First-principles data

pristine Ru(0001) compared with an amorphous Si3N4 surface carrying 4.3 NH2 and 4.3 NH groups per nm², initial uptake of bis(ethylcyclopentadienyl)ruthenium after the inhibitor butanal (100 Pa; a layer with a one-molecule gap in each cell wherever it stays), precursor at 10 Pa
functional: transition-state theory on optB88-vdW//r²SCAN+rVV10 (no better than guessing on published processes)
remark: r2SCAN+rVV10 missed its lab check on sticking probabilities; first steps on ideal surfaces, not a film's selectivity; one patch of a glass that a learned potential made; the slab has a lower form; this approach missed its lab check on selectivity; uptake on Ru(0001) may be too high; uptake on Si3N4 is rough
base-10 logarithm of the uptake rate on Ru(0001) relative to Si3N4 at 150 °C: 20.4
base-10 logarithm of the uptake rate on Ru(0001) relative to Si3N4 at 250 °C: 17.5
base-10 logarithm of the uptake rate on Ru(0001) relative to Si3N4 at 350 °C: 15.2